Simulation summary

amorphous Ni50Al29B12Si9
functional: r2SCAN
remark: a learned potential made the glass; some cells are partly ordered; not converged
300 K thermopower: 0.0 μV/K

a-Ta<sub>74</sub>Si<sub>26</sub>
functional: r2SCAN
remark: a learned potential made the glass; not converged
300 K thermopower: 1.5 μV/K

amorphous Ni44Ti27Al19P10
functional: r2SCAN
remark: a learned potential made the glass; some cells are partly ordered; not converged
300 K thermopower: 2.1 μV/K

non-crystalline W<sub>60</sub>B<sub>40</sub>
functional: r2SCAN
remark: a learned potential made the glass; not converged
300 K thermopower: 2.0 μV/K

a-Ti<sub>30</sub>Cu<sub>20</sub>Ni<sub>20</sub>Nb<sub>15</sub>Zr<sub>15</sub>
functional: r2SCAN
remark: a learned potential made the glass; not converged
300 K thermopower: 0.1 μV/K

a-Ca<sub>70</sub>Mg<sub>20</sub>La<sub>10</sub>
functional: r2SCAN
remark: a learned potential made the glass; not converged
300 K thermopower: 2.5 μV/K

a-Zr<sub>66</sub>Si<sub>34</sub>
functional: r2SCAN
remark: a learned potential made the glass; not converged
300 K thermopower: 0.1 μV/K

a-Mo<sub>54</sub>B<sub>40</sub>W<sub>6</sub>
functional: r2SCAN
remark: a learned potential made the glass; not converged
300 K thermopower: -2.6 μV/K

amorphous Ni63B37
functional: r2SCAN
remark: a learned potential made the glass; not converged
300 K thermopower: 2.8 μV/K

a-Ni<sub>45</sub>Hf<sub>31</sub>P<sub>24</sub>
functional: r2SCAN
remark: a learned potential made the glass; not converged
300 K thermopower: 2.5 μV/K

a-Ni<sub>63</sub>Si<sub>20</sub>B<sub>17</sub>
functional: r2SCAN
remark: a learned potential made the glass; not converged
300 K thermopower: 3.5 μV/K

a-W<sub>50</sub>B<sub>38</sub>Nb<sub>12</sub>
functional: r2SCAN
remark: a learned potential made the glass; not converged
300 K thermopower: 0.1 μV/K

non-crystalline W<sub>50</sub>B<sub>40</sub>N<sub>10</sub>
functional: r2SCAN
remark: a learned potential made the glass; not converged
300 K thermopower: -5.2 μV/K

amorphous Cu58.6Zr41.4
functional: r2SCAN
remark: a learned potential made the glass; not converged
300 K thermopower: 3.2 μV/K

a-Ni<sub>57.5</sub>Nb<sub>42.5</sub>
functional: r2SCAN
remark: a learned potential made the glass; not converged
300 K thermopower: 2.3 μV/K

a-W<sub>63</sub>B<sub>37</sub>
functional: r2SCAN
remark: a learned potential made the glass; not converged
300 K thermopower: -2.8 μV/K

amorphous Mo68Ta26Si6
functional: r2SCAN
remark: a learned potential made the glass; some cells are partly ordered; not converged
300 K thermopower: 0.1 μV/K

a-Zr<sub>54</sub>Cu<sub>28</sub>Al<sub>18</sub>
functional: r2SCAN
remark: a learned potential made the glass; not converged
300 K thermopower: 1.1 μV/K

a-Zr<sub>63</sub>Ti<sub>37</sub>
functional: r2SCAN
remark: a learned potential made the glass; some cells are partly ordered; not converged
300 K thermopower: 1.4 μV/K

a-W<sub>60</sub>Zr<sub>24</sub>B<sub>16</sub>
functional: r2SCAN
remark: a learned potential made the glass; not converged
300 K thermopower: 3.1 μV/K

a-Cu<sub>67</sub>W<sub>33</sub>
functional: r2SCAN
remark: a learned potential made the glass; the alloy has partly unmixed; some cells are partly ordered; not converged
300 K thermopower: 3.9 μV/K

a-Ti<sub>45</sub>B<sub>32</sub>Ta<sub>23</sub>
functional: r2SCAN
remark: a learned potential made the glass; not converged
300 K thermopower: -1.9 μV/K

amorphous N42W41Si17
functional: r2SCAN
remark: a learned potential made the glass; not converged
300 K thermopower: -1.3 μV/K

non-crystalline Ni<sub>50</sub>W<sub>10</sub>B<sub>40</sub>
functional: r2SCAN
remark: a learned potential made the glass; not converged
300 K thermopower: 1.9 μV/K

a-La<sub>44</sub>Ca<sub>30</sub>Ti<sub>26</sub>
functional: r2SCAN
remark: a learned potential made the glass; the alloy has partly unmixed; not converged
300 K thermopower: 0.2 μV/K